Calculated properties

- K$_2$SrUCl$_8$ (P2/m): r2SCAN+U site-resolved magnetic moment (U) 1.88 μ_B
- Na$_4$HgP$_2$ (R$\bar{3}$m): r2SCAN+rVV10 effective hole mass parallel to the ab plane 1.3 m0, hole effective mass along [001] 1.7 m0